| formula | space group | case | functional | remark | highest optical phonon frequency at Γ [cm^-1] |
|---|---|---|---|---|---|
| BaLaNO | R3m, no. 160 | biaxially strained by +0.5% in the (101̄0) plane | MACE-MPA-0 (machine-learned potential) | without LO-TO splitting | 410 |
| EuY₂O₄I | P4/mmm, no. 123 | at the lattice parameters of EuSb₂O₄I | r²SCAN | without LO-TO splitting | 563 |